Simulation summary

ZnTe (zinc telluride), H(i) center, orthorhombic C_2v center, charge q = -1; r2SCAN; mean distance from H to 2 Zn neighbours (for the defect's H, 64-site cell, one k-point): 1.721 Å; net spin moment: 0 μB